DFT results

compound, space group, case, theory, remark, surface energy [J/m²], measured
NiAs-type PtBi (11-20) surface, -, d_slab = 8.7 Å, r2SCAN, doubtful: it includes the strain energy of another functional's geometry, 0.7, -
orthorhombic TiB (001) surface, Pnma, d_slab = 9.1 Å, PBEsol, -, 3.4, -
TaTiC2, P4/mmm, "(110) surface, 10.9 Å film", revPBE, doubtful: it includes the strain energy of another functional's geometry, 1.5, -
monoclinic BiSb (001) surface, P2/m, d_slab = 6.4 Å, PET-MAD-S 1.6 (machine-learned potential), -, 0.2, -
bct Sn (001) surface, I4/mmm, d_slab = 10.5 Å, PBE, -, 0.4, Sn (I41/amd): mean surface energy = 0.68 J/m² (polycrystal)
beta-SrSi2, I41/amd, "(110) surface, 4.7 Å film", MACE-MPA-0 (machine-learned potential), -, 0.7, -
NiCuAl2, P4/mmm, "(110) surface, 8.3 Å film", PBEsol, doubtful: it includes the strain energy of another functional's geometry, 1.5, -
ε-Fe3Ge (0001) surface, -, d_slab = 4.2 Å, LDA, doubtful: it includes the strain energy of another functional's geometry, 2.1, -
MnFe2Co2, C2/m, "(001) surface, 8.9 Å film", PBEsol, -, 2.9, -
Ga4AlSb5, R3m, "(11-20) surface, 8.7 Å film", PBEsol, -, 0.6, -
KH, Fm-3m, "(001) surface, 5.6 Å film", PBEsol, -, 0.1, -
Sr2Ge, Pnma, "(010) surface, 10.2 Å film", CHGNet 0.3.0 (machine-learned potential), -, 0.3, -
trigonal TaGeSi (0001) surface, P3212, d_slab = 11.2 Å, r2SCAN, doubtful: it includes the strain energy of another functional's geometry, 2.2, -
trigonal AlIn2Ga3As6 (10-10) surface, P31m, d_slab = 6.1 Å, PET-MAD-S 1.6 (machine-learned potential), -, 0.6, -
L11 PtCu (10-10) surface, -, d_slab = 5.5 Å, LDA, doubtful: it includes the strain energy of another functional's geometry, 2.7, -
orthorhombic BiSbSe3 (100) surface, Pnma, d_slab = 11.6 Å, r2SCAN, doubtful: it includes the strain energy of another functional's geometry, 0.1, -